DFT results

At the RPBE on r2SCAN geometries level, chromium replacing aluminum (Cr_Al) in Al₃Ti [I4/mmm, No. 139] (the lowest of the inequivalent sites) (remark: not checked against measurements) shows a Cr impurity formation energy, referenced to bulk Cr and bulk Al of 1.32 eV.
At the r2SCAN level, copper replacing aluminum (Cu_Al) in AlMo₃ [Pm3̄n, No. 223] (rich limits set by the pure elements or spontaneous vacancies, ignoring other compounds) (remark: not checked against measurements) shows a defect formation energy of dissolved Cu, Mo-rich chemical potentials, bulk Cu reference of 0.45 eV and a defect formation energy of dissolved Cu, Al-rich chemical potentials, bulk Cu reference of 1.47 eV.
At the RPBE on r2SCAN geometries level, gallium replacing tantalum (Ga_Ta) in Ta₄N₃ [I4/mmm, No. 139] (vacancy-ordered rock-salt structure, the lowest of the inequivalent sites) (remark: not checked against measurements) shows a Ga impurity formation energy, referenced to bulk Ga and bulk Ta of 2.03 eV.
According to r2SCAN, iridium replacing carbon (Ir_C) in ZrC [Fm3̄m, No. 225] (rich limits set by the pure elements or spontaneous vacancies, ignoring other compounds) (remark: not checked against measurements) has a defect formation energy of dissolved Ir, Zr-rich chemical potentials, bulk Ir reference of 3.74 eV and a defect formation energy of dissolved Ir, C-rich chemical potentials, bulk Ir reference of 4.88 eV.
At the r2SCAN level, La on Si's site in RhSi [Pnma] (remark: not checked against measurements; may not be converged with the cell's size) shows a La impurity formation energy, referenced to bulk La and bulk Si of 2.98 eV.
According to rev-vdW-DF2 on r2SCAN+rVV10 geometries, one triplet O2 molecule in vitreous Al₃O₃N (at one cell's lowest site, centred 2.13 Å from the nearest atom of the undisturbed glass, closest contact O to Al 2.28 Å) (remark: not checked against measurements; a learned potential made the glass; bonds of the glass change; the search can miss sites where the gas takes an electron or reacts; the gas is partly an ion, which semilocal DFT favours) has a ΔE_sol (free gas → dissolved state, negative if exothermic) of 1.29 eV.
At the r2SCAN+rVV10 on r2SCAN geometries level, Ni_i in amorphous MgSiO₃ (charge -1, Fermi level at mid-gap, mean over cells' lowest sites) (remark: not checked against measurements; a learned potential made the glass) shows a solution energy referenced to bulk Ni of 3.35 eV and an incorporation energy relative to an isolated Ni atom of -1.49 eV.
According to r2SCAN, an extra Rh atom in amorphous sp²-bonded BN (charge -1, Fermi level at mid-gap, mean over cells' lowest sites) (remark: not checked against measurements; the glass is a bond-switching model; the glass settled further in some cells) has a solution energy referenced to bulk Rh of 1.38 eV and an incorporation energy relative to an isolated Rh atom of -4.02 eV.
According to optB86b-vdW on r2SCAN geometries, a titanium interstitial (Tiᵢ) in TaN [P6̄2m, No. 189] (remark: not checked against measurements; may not be converged with the cell's size) has a solution energy of Ti relative to bulk Ti of 7.82 eV.
At the PBEsol on r2SCAN geometries level, a substitutional scandium dopant (Sc_Re) in Re [P6₃/mmc, No. 194] (remark: not checked against measurements) shows a solution energy of Sc relative to bulk Sc of 1.20 eV.
At the PBEsol on r2SCAN geometries level, Au on Al's site in OsAl [Pm-3m] (remark: not checked against measurements) shows an Au impurity formation energy, referenced to bulk Au and bulk Al of 2.72 eV.
According to r2SCAN, Fe on Ti's site in TiB2 [P6/mmm] (rich limits set by the pure elements or spontaneous vacancies, ignoring other compounds) (remark: not checked against measurements; may not be converged with the cell's size) has a defect formation energy of dissolved Fe, Ti-rich chemical potentials, bulk Fe reference of 3.74 eV and a defect formation energy of dissolved Fe, B-rich chemical potentials, bulk Fe reference of 0.38 eV.
According to optB86b-vdW on r2SCAN geometries, copper replacing niobium (Cu_Nb) in Al₃Nb [I4/mmm, No. 139] (remark: not checked against measurements) has a Cu impurity formation energy, referenced to bulk Cu and bulk Nb of 2.23 eV.
At the r2SCAN level, Bi on Mo's site in Mo3Si [Pm-3n] (remark: not checked against measurements) shows a Bi impurity formation energy, referenced to bulk Bi and bulk Mo of 5.33 eV.
At the r2SCAN level, a sulfur interstitial (Sᵢ) in Mo₂C [Pbcn, No. 60] (most stable site, S takes a site of C and pushes that atom out, S next to 6 Mo, host C displaced off the lattice sites, S taken from S2 gas) (remark: not checked against measurements; the lowest interstitial has a host atom off its site, which may take a high barrier to reach; in the undisturbed crystal it would dissolve less, bind to vacancies more strongly and perhaps move faster) shows a dissolution energy neglecting zero-point vibrations of 2.35 eV and a heat of solution with zero-point correction of 2.40 eV.
At the PBEsol on r2SCAN geometries level, interstitial Rh in OH-containing a-SiO₂ at one OH group per six Si (charge 0, mean over cells' lowest sites) (remark: not checked against measurements; the glass is a bond-switching model) shows a solution energy referenced to bulk Rh of 3.89 eV and an incorporation energy relative to an isolated Rh atom of -2.78 eV.
According to RPBE on r2SCAN geometries, molybdenum replacing tantalum (Mo_Ta) in TaB₂ [P6/mmm, No. 191] (remark: not checked against measurements) has a Mo impurity formation energy, referenced to bulk Mo and bulk Ta of 1.05 eV.
According to RPBE on r2SCAN geometries, an extra La atom in amorphous Cu50Ta50 (relaxed from the largest voids, mean over sites) (remark: not checked against measurements; a learned potential made the glass) has a solution energy referenced to bulk La of 1.65 eV.
According to optB86b-vdW on r2SCAN geometries, a substitutional potassium dopant (K_Zr) in Zr [P6₃/mmc, No. 194] (remark: not checked against measurements) has a solution energy of K relative to bulk K of 3.14 eV.
At the r2SCAN level, Ag_i in amorphous Zr₂Al₂O₇ (charge -1, Fermi level at mid-gap, mean over cells' lowest sites) (remark: not checked against measurements; a learned potential made the glass; charge or spin leaves the guest in some cells) shows a solution energy referenced to bulk Ag of 4.15 eV and an incorporation energy relative to an isolated Ag atom of 1.28 eV.
At the RPBE on r2SCAN geometries level, Ga_i in amorphous Ni₅₀Ta₅₀ (relaxed from the largest voids, mean over sites) (remark: not checked against measurements; a learned potential made the glass) shows a solution energy referenced to bulk Ga of 0.11 eV.
According to PBEsol on r2SCAN geometries, beryllium replacing silicon (Be_Si) in WSi₂ [I4/mmm, No. 139] (rich limits set by the pure elements or spontaneous vacancies, ignoring other compounds) (remark: not checked against measurements; may not be converged with the cell's size) has a defect formation energy of dissolved Be, W-rich chemical potentials, bulk Be reference of -0.26 eV and a defect formation energy of dissolved Be, Si-rich chemical potentials, bulk Be reference of 0.41 eV.
According to PBEsol on r2SCAN geometries, Mn on Al's site in V2AlC [P63/mmc] (remark: not checked against measurements) has a Mn impurity formation energy, referenced to bulk Mn and bulk Al of 1.25 eV.
According to PBE0-D3(BJ) on r2SCAN+rVV10 geometries, one Kr atom in amorphous Ta2O5 (at one cell's lowest site, centred 2.49 Å from the nearest atom of the undisturbed glass, closest contact Kr to O 2.79 Å) (remark: not checked against measurements; a learned potential made the glass) has a ΔE_sol (free gas → dissolved state, negative if exothermic) of 0.61 eV.